Simulation summary

compound; symmetry; case; method; remark; result
reaction Si3H8* → SiH3SiH2* + SiH3* on Co/Si-terminated CoSi(100) precovered with 3.4 CO per nm²; -; surface cell area 1.17 nm²; r2SCAN+rVV10//rev-vdW-DF2; "the same calculation in rev-vdW-DF2 missed its lab check on clean surfaces' barriers; the barrier may be too low, as DFT didn't follow the whole path; the slab's lower magnetic state isn't used"; "reverse activation barrier from the separately adsorbed products 2.52 eV; energy of the transition state relative to the gas-phase reactant -2.12 eV; energy of the transition state less that on the clean surface, both relative to the gas 1.40 eV"
Co monomer at a close-packed step on Pd(100); -; -; transition-state theory on PBEsol; "the same calculation in r2SCAN+rVV10 missed its lab check on barriers; the prefactor is assumed, and may be tenfold off"; "rate per path of descending the step by exchange (25 °C) 960000 s⁻¹; rate per path of descending the step by exchange (100 °C) 2.1e+07 s⁻¹; rate per path of descending the step by exchange (250 °C) 6.8e+08 s⁻¹; rate per path of descending the step by exchange (400 °C) 4.8e+09 s⁻¹"
single Co atom adsorbed on the bare (001) surface of monoclinic WO3; -; unreacted with the surface; HSE06+D3(BJ)//r2SCAN+rVV10; "the same calculation in r2SCAN+rVV10 missed its lab check; may include a change of the surface itself; an atom lies within the surface"; binding energy against the free atom (positive if bound) 3.49 eV
β-Si3N4; P63/m; Al on Si's site next to Hf on Si's site, charge 0, spin 1/2, about Cs symmetry, nucleus: Si with 4 N at 1.71 to 1.72 Å, 1.72 Å from the atom with the most spin; hybrid DFT (HSE06); the isotropic part lacks core polarization; "principal ²⁹Si hyperfine value (smallest in size) 24.5 MHz; principal ²⁹Si hyperfine value (middle in size) 25.0 MHz; principal ²⁹Si hyperfine value (largest in size) 25.8 MHz"